{"compound": "In-doped wurtzite CdSe (P6₃mc) with In on 2.78% of the Cd sites (4.9×10²⁰ cm⁻³)", "system": "periodic doping with neutral atoms, cell held at the pristine r2SCAN+rVV10 size and shape", "method": "r2SCAN", "remark": "the same calculation in HSE06 missed its lab check", "optical effective mass change with SOC relative to the value without SOC (undoped host, rigid bands, equal electron count) [%]": 0.0}
{"compound": "As-doped Si3Ge (P-4m2, 1.04% of Si sites substituted, 3.8×10²⁰ cm⁻³)", "system": "ordered (non-random) alloy, ordered array of neutral dopants, site adjacent to 2 Si and 2 Ge atoms, undoped-host r2SCAN cell, site point group C2v", "method": "r2SCAN", "remark": "the same calculation in HSE06 missed its lab check; another form is close in energy, and other methods may prefer it", "optical effective mass change with SOC relative to the value without SOC (undoped host, rigid bands, equal electron count) [%]": 0.0}
{"compound": "α-phase Ga2O3 (space group R-3c) with 6.25% of the Ga atoms replaced by Sn (2.6×10²¹ cm⁻³)", "system": "host at its undoped r2SCAN lattice constants, with an ordered array of neutral impurities", "method": "r2SCAN", "remark": "the same calculation in HSE06 missed its lab check", "optical effective mass change with SOC relative to the value without SOC (undoped host, rigid bands, equal electron count) [%]": 0.0}
{"compound": "2H-phase MoTe2 (P63/mmc) with 1% As-for-Te substitution (dopant concentration 2.6×10²⁰ cm⁻³)", "system": "layered crystal in bulk form, ordered neutral dopants, lattice vectors from the r2SCAN+rVV10-relaxed undoped crystal", "method": "r2SCAN on r2SCAN+rVV10 geometries", "remark": "the same calculation in HSE06 missed its lab check", "Δm*_opt/m*_opt due to SOC (undoped host, rigid bands, same p) [%]": -10}